Calculated properties

compound & symmetry & functional & result \\
\hline
MoMn7As4 & P4mm & DFT (r2SCAN) & shear modulus G 48 GPa; Young's modulus E 121 GPa \\
NbNi6Al & P63/mmc & DFT (r2SCAN) & shear modulus G 103 GPa \\
HfSi & Cmcm & DFT (PBEsol) & shear modulus G 101 GPa; Young's modulus E 250 GPa \\
Ga2MoO6 & P42/mnm & r2SCAN+rVV10 & shear modulus G 103 GPa; Young's modulus E 268 GPa \\
MoAlSi & Fdd2 & DFT (r2SCAN) & shear modulus G 116 GPa; Young's modulus E 288 GPa \\
GdAg8Ga7O8S8 & P1 & DFT (r2SCAN) & shear modulus G 11 GPa; Young's modulus E 32 GPa \\
Y2HfTe4S & Pnma & r2SCAN+rVV10 & shear modulus G 28 GPa; Young's modulus E 73 GPa \\
Ga2Al4O9 & C2/m & DFT (r2SCAN) & shear modulus G 101 GPa; Young's modulus E 259 GPa \\
La2Ru3Os & R-3m & DFT (r2SCAN) & shear modulus G 33 GPa; Young's modulus E 92 GPa \\
TiNbB2 & Cmcm & DFT (r2SCAN) & shear modulus G 143 GPa; Young's modulus E 351 GPa \\
ordered K0.5Na0.5AlSiTeSe3 & P1 & r2SCAN+rVV10 & shear modulus G 11 GPa; Young's modulus E 28 GPa \\
TiNbReHg & P4/nmm & DFT (r2SCAN) & shear modulus G 61 GPa; Young's modulus E 160 GPa \\
Ba4Hf2C2O7 & P4/nmm & DFT (r2SCAN) & shear modulus G 39 GPa; Young's modulus E 101 GPa \\
KZr2O2N & P63mc & DFT (PBEsol) & shear modulus G 88 GPa; Young's modulus E 220 GPa \\
Ca2Cu2Ga & Immm & DFT (PBEsol) & shear modulus G 29 GPa; Young's modulus E 73 GPa \\
Sc3Co7Ni5 & Fm-3m & DFT (r2SCAN) & shear modulus G 66 GPa; Young's modulus E 173 GPa \\
NiGa2 & Im-3m & DFT (r2SCAN) & shear modulus G 56 GPa; Young's modulus E 145 GPa \\
Li8Cd2As2Se3 & R-3m & r2SCAN+rVV10 & shear modulus G 29 GPa; Young's modulus E 71 GPa \\
Ce3O & P4/nmm & DFT (PBEsol) & shear modulus G 49 GPa; Young's modulus E 120 GPa \\
Mn2Ga3 & P4/m & DFT (r2SCAN) & shear modulus G 58 GPa; Young's modulus E 144 GPa \\
Al3SbTe6 & P-31c & r2SCAN+rVV10 & shear modulus G 7 GPa; Young's modulus E 18 GPa \\
Sc4V7C9 & Cm & DFT (r2SCAN) & shear modulus G 135 GPa; Young's modulus E 328 GPa \\
NaAgNi2V2O8 & P-1 & r2SCAN+rVV10 & shear modulus G 30 GPa; Young's modulus E 80 GPa \\
RbPtCu5AlAs2 & P3m1 & DFT (r2SCAN) & shear modulus G 21 GPa; Young's modulus E 58 GPa \\